- silanol-terminated SiO$_{2}$(101) in the α-cristobalite structure, α$_{OH}$ = 4.9 OH/nm² (single silanols only), reaction O-TaCl4* + AlMe3 → O-TaMeCl3* + AlMe2Cl (ligand swap with a co-reactant; following O-H* + TaCl5 → O-TaCl4* + HCl; the grafted Ta is bonded to one O and one OH of the surface), 1.63 nm² cell: transition-state theory on RPBE//r2SCAN+rVV10 (remark: not checked against measurements; the products lie above the transition state) log10 k$_{ads}$→TS (k in s⁻¹) at 100 °C 8.5, log10 k$_{ads}$→TS (k in s⁻¹) at 200 °C 9.3, log10 k$_{ads}$→TS (k in s⁻¹) at 300 °C 9.7, log10 k$_{ads}$→TS (k in s⁻¹) at 400 °C 10.1
- otherwise H-covered Si(110), reaction GeH3SiH3(g) → GeH3* + SiH3* (dissociative adsorption) at two bonded surface atoms (bare Si and bare Si), 1.25 nm² cell: transition-state theory on HSE06-D3(BJ)//r2SCAN+rVV10 with a CCSD(T) cluster correction (remark: r2SCAN+rVV10 missed its lab check on barriers; a lower path may exist) log10 surface reaction rate constant (s⁻¹, from the adsorbed state, 800 °C) 8.1, log10 surface reaction rate constant (s⁻¹, from the adsorbed state, 1000 °C) 8.8
- Re(0001) with 8.6×10¹⁴ cm⁻² F adsorbed on the terrace, etch step *ReF5 + *F → ReF6(g) (the Re is an adatom, and takes F from the terrace), 1.05 nm² cell: transition-state theory on r2SCAN+rVV10 (remark: not checked against measurements; the products lie above the transition state) log10 of the first-order rate constant k (s⁻¹) for crossing the barrier at 25 °C -13.0, log10 of the first-order rate constant k (s⁻¹) for crossing the barrier at 250 °C -2.1, log10 of the first-order rate constant k (s⁻¹) for crossing the barrier at 600 °C 3.7
- hydrogen-covered silicon (001) 2×1 surface, reaction H* + H* → H2(g) (recombinative desorption) at neighbouring atoms of two dimers in one row (Si-H and Sn-H), 2.36 nm² cell: transition-state theory on HSE06-D3(BJ)//r2SCAN+rVV10 (remark: r2SCAN+rVV10 missed its lab check on barriers) base-10 logarithm of the barrier-crossing rate constant in s⁻¹ at 400 °C 1.3, base-10 logarithm of the barrier-crossing rate constant in s⁻¹ at 600 °C 4.1, base-10 logarithm of the barrier-crossing rate constant in s⁻¹ at 800 °C 5.9, base-10 logarithm of the barrier-crossing rate constant in s⁻¹ at 1000 °C 7.2
- clean Si(001)-2×1 having a lone germanium atom in the subsurface position just under the site, reaction Si2H6(g) → Si2H5* + H* (dissociative adsorption) at the two atoms of one dimer (bare Si and bare Si), 2.36 nm² cell: transition-state theory on r2SCAN+rVV10 (remark: this method missed its lab check on barriers) log10 k$_{ads}$→TS (k in s⁻¹) at 800 °C 10.9, log10 k$_{ads}$→TS (k in s⁻¹) at 1000 °C 11.0
- NH$_{2}$/H-terminated AlN(10$\bar{1}$0), with one NH$_{2}$ per surface Al and one H per surface N, reaction N-H* + N-AlMe(OiPr)* → (N)2Al(OiPr)* + CH4 (later ligand exchange; following N-H* + AlMe2(OiPr) → N-AlMe(OiPr)* + CH4; the grafted Al is bonded to one N and one NH2 of the surface), 0.93 nm² cell: transition-state theory on HSE06-D3(BJ)//r2SCAN+rVV10 (remark: r2SCAN+rVV10 missed its lab check on barriers; may be largely strain) base-10 logarithm of the barrier-crossing rate constant in s⁻¹ at 100 °C -8.1, base-10 logarithm of the barrier-crossing rate constant in s⁻¹ at 200 °C -3.7, base-10 logarithm of the barrier-crossing rate constant in s⁻¹ at 300 °C -0.9, base-10 logarithm of the barrier-crossing rate constant in s⁻¹ at 400 °C 1.2
- hydroxylated monoclinic HfO2(-111), with 2.3 terminal OH and 2.3 bridging OH per nm², reaction O-H* + TaCl5 → O-TaCl4* + HCl (first ligand exchange), 1.31 nm² cell: transition-state theory on rev-vdW-DF2//r2SCAN+rVV10 (remark: r2SCAN+rVV10 missed its lab check on barriers; other bonds change too; the products lie above the transition state; the saddle may be that of another motion) log10 k$_{ads}$→TS (k in s⁻¹) at 100 °C -0.5, log10 k$_{ads}$→TS (k in s⁻¹) at 200 °C 2.4, log10 k$_{ads}$→TS (k in s⁻¹) at 300 °C 4.3, log10 k$_{ads}$→TS (k in s⁻¹) at 400 °C 5.7
- H-covered Si$_{0.75}$Ge$_{0.25}$(001)-(2×1) under −1.0% epitaxial strain, commensurate with Si, reaction Si2H6(g) + H* → SiH3* + SiH4(g) (exchange with a surface group; the molecule's Si atom gives one of its own H atoms to the leaving group, and takes the surface's) at a surface Si atom, 2.36 nm² cell: transition-state theory on ωB97M-V//r2SCAN+rVV10 (remark: not checked against measurements; one random arrangement of the alloy) log10 k$_{ads}$→TS (k in s⁻¹) at 800 °C 3.7, log10 k$_{ads}$→TS (k in s⁻¹) at 1000 °C 5.1
- otherwise H-covered Ge(001)-2×1, strained by −1.5% in its plane, reaction Cl* + H* → HCl(g) (recombinative desorption) at the two atoms of one dimer (Ge-Cl and Ge-H), 2.48 nm² cell: transition-state theory on RPBE//r2SCAN+rVV10 (remark: r2SCAN+rVV10 missed its lab check on barriers; the products lie above the transition state) base-10 logarithm of the barrier-crossing rate constant in s⁻¹ at 300 °C 0.3, base-10 logarithm of the barrier-crossing rate constant in s⁻¹ at 400 °C 2.2, base-10 logarithm of the barrier-crossing rate constant in s⁻¹ at 500 °C 3.7
- (0001)-oriented α-Al$_{2}$O$_{3}$ with a hydroxylated surface, 15.3 bridge-bonded OH per nm², reaction OH* + aniline → NHPh* + H2O (surface group's replacement), 1.37 nm² cell: transition-state theory on rev-vdW-DF2//r2SCAN+rVV10 (remark: not checked against measurements; a higher saddle may lie on the way; a lower path may exist; the product isn't quite the equation's; the products lie above the transition state) log10 k$_{ads}$→TS (k in s⁻¹) at 100 °C -20.3, log10 k$_{ads}$→TS (k in s⁻¹) at 200 °C -13.2, log10 k$_{ads}$→TS (k in s⁻¹) at 300 °C -8.6, log10 k$_{ads}$→TS (k in s⁻¹) at 400 °C -5.3
- otherwise hydrogen-covered (000$\bar{1}$) face of 4H-SiC with bilayer steps, reaction CH3* + H* → CH2* + H2(g) (elimination from an adsorbed fragment; the group's H leaves with the other site's H, and its C atom bonds to that site) at two neighbouring atoms of a step's edge (Si-CH3 and Si-H), 2.62 nm² cell: transition-state theory on ωB97M-V//r2SCAN+rVV10 (remark: not checked against measurements) base-10 logarithm of the barrier-crossing rate constant in s⁻¹ at 1100 °C -1.0, base-10 logarithm of the barrier-crossing rate constant in s⁻¹ at 1350 °C 1.4, base-10 logarithm of the barrier-crossing rate constant in s⁻¹ at 1600 °C 3.1
- β-Si$_{3}$N$_{4}$(0001) surface with 6.0 NH$_{2}$/nm² and 6.0 NH/nm², reaction N-H* + Si(nPr)(OMe)3 → N-Si(nPr)(OMe)2* + MeOH (first ligand exchange), 1.50 nm² cell: transition-state theory on rev-vdW-DF2//r2SCAN+rVV10 (remark: r2SCAN+rVV10 missed its lab check on barriers; a higher saddle may lie on the way) log10 k$_{ads}$→TS (k in s⁻¹) at 100 °C -1.9, log10 k$_{ads}$→TS (k in s⁻¹) at 200 °C 1.0, log10 k$_{ads}$→TS (k in s⁻¹) at 300 °C 2.9, log10 k$_{ads}$→TS (k in s⁻¹) at 400 °C 4.2
- uncovered Al(111) surface, reaction MoF6 → MoF5* + F* (dissociative adsorption), 1.10 nm² cell: transition-state theory on r2SCAN+rVV10 (remark: this method missed its lab check on barriers; a barrierless path may exist) log10 k$_{ads}$→TS (k in s⁻¹) at 100 °C 10.3, log10 k$_{ads}$→TS (k in s⁻¹) at 200 °C 10.9, log10 k$_{ads}$→TS (k in s⁻¹) at 300 °C 11.2, log10 k$_{ads}$→TS (k in s⁻¹) at 400 °C 11.5
- amorphous Ta$_{2}$O$_{5}$ surface with an OH density of 4.7 nm⁻², reaction O-Hf(C5H5)(NMe2)2* + H2O → O-Hf(C5H5)(NMe2)(OH)* + HNMe2 (co-reactant's ligand exchange; following O-H* + HfCp(NMe2)3 → O-Hf(C5H5)(NMe2)2* + HNMe2; the grafted Hf is bonded to one O of the surface), 1.27 nm² cell: transition-state theory on ωB97M-V//r2SCAN+rVV10 (remark: r2SCAN+rVV10 missed its lab check on barriers; a higher saddle may lie on the way; a lower path may exist; one patch of a glass that a learned potential made; the barrier may be largely the molecule's release from another site; the products lie above the transition state) log10 k$_{ads}$→TS (k in s⁻¹) at 300 °C 7.1, log10 k$_{ads}$→TS (k in s⁻¹) at 400 °C 7.8
- clean (11$\bar{2}$0) surface of AlN, reaction Mg (adatom) + Al (top layer) → Mg (top layer) + Al (adatom) (an adatom's exchange into the top layer), 1.07 nm² cell: transition-state theory on HSE06-D3(BJ)//r2SCAN+rVV10 (remark: not checked against measurements) base-10 logarithm of the barrier-crossing rate constant in s⁻¹ at 1100 °C 6.9, base-10 logarithm of the barrier-crossing rate constant in s⁻¹ at 1350 °C 7.8, base-10 logarithm of the barrier-crossing rate constant in s⁻¹ at 1600 °C 8.5
- hydrogen-passivated (2×1) reconstruction of the germanium (001) surface, outside the reaction site, reaction H* + Cl* → HCl(g) (recombinative desorption) at the two atoms of one dimer (Ge-H and Sn-Cl), 2.56 nm² cell: transition-state theory on RPBE//r2SCAN+rVV10 (remark: r2SCAN+rVV10 missed its lab check on barriers; the products lie above the transition state) base-10 logarithm of the barrier-crossing rate constant in s⁻¹ at 300 °C 0.6, base-10 logarithm of the barrier-crossing rate constant in s⁻¹ at 400 °C 2.4, base-10 logarithm of the barrier-crossing rate constant in s⁻¹ at 500 °C 3.8